Calculated properties

Co2PtNi in I4/mmm, -3% biaxial strain in the (100) plane; r2SCAN; volume 11.9 Å³ per atom
AuGeAs2 in C2/m, +1.5% biaxial strain in the (010) plane, other dimensions held; r2SCAN; density of states within about 0.2 eV of the Fermi level 0.337 states/eV per atom; mean Fermi velocity 8.980 10⁵ m/s; energy relative to the unstrained cell 4.957 meV/atom; mean in-plane stress, positive in tension 2.534 GPa
HfPtNiZn in Imm2; r2SCAN (remark: doubtful: the k-mesh, or the interpolation on it, may be too coarse); lattice constant a 4.389 Å; lattice constant b 4.396 Å; lattice constant c 6.242 Å
FeB-type TiB; PET-OMat-S (machine-learned potential) (remark: without LO-TO splitting); highest zone-center phonon 767 cm⁻¹
PdPt4Ag4 in I4/mmm; MACE-MPA-0 (machine-learned potential); elastic constant C44 64.26 GPa; highest zone-centre vibration of the computed cell 160.8 cm⁻¹; energy of mixing from Pd5Ag4 and Pt5Ag4 in the I4/mmm structure 7.621 meV/atom; Poisson's ratio (Hill average) 0.359; longitudinal speed of sound in a polycrystal 3.703 km/s; transverse speed of sound in a polycrystal 1.735 km/s
InZn2 in R-3m; MACE-MPA-0 (machine-learned potential); lowest optical phonon at the zone centre (negative if imaginary) 93.10 cm⁻¹
RbCdYBr6 in P312; HSE06; lattice constant a 7.263 Å; lattice constant c 7.672 Å; density 3.630 g/cm³; mean distance to the nearest neighbour 2.877 Å; mean distance from Br to its 2 nearest neighbours 2.801 Å
ScInN2 in R-3m; r2SCAN; formation energy -1.07 eV per atom
TiAu2 in I4/mmm, +1.6% uniaxial strain along [100]; MACE-MPA-0 (machine-learned potential) (remark: without LO-TO splitting); highest zone-center phonon 200 cm⁻¹
SrPdAuAg in I-4m2, in the unit cell of CaPdAuAg; PBEsol; resistivity times mean free path, ρλ (in the basal plane) 17.43 10⁻¹⁶ Ω m²; resistivity times mean free path, ρλ (along c) 16.45 10⁻¹⁶ Ω m²
hcp In in P63/mmc; SCAN; density of states within about 0.2 eV of the Fermi level 0.432 states/eV per atom; mean Fermi velocity 15.11 10⁵ m/s
Hf5ZrO6 in P-6; HSE06; energy of mixing from ZrO and HfO in the P-62m structure -4.260 meV/atom
NaScSe2 in P-3m1; SevenNet-0 (machine-learned potential); volume 23.6 Å³ per atom
BaCaS2 in R-3m; PBEsol; lowest optical phonon at the zone centre (negative if imaginary) 107.0 cm⁻¹
Pb2SnSSe2 in P-3m1; r2SCAN; lattice constant a 4.283 Å; lattice constant c 10.50 Å; density 7.198 g/cm³; mean distance to the nearest neighbour 3.005 Å; shortest distance from Sn to its first shell of neighbours 3.013 Å; longest distance from Sn to its first shell of neighbours 3.013 Å
Cu3Ni3Sn2 in Fmmm, -1.5% isotropic strain within the (100) plane; HSE06; volume 13.2 Å³ per atom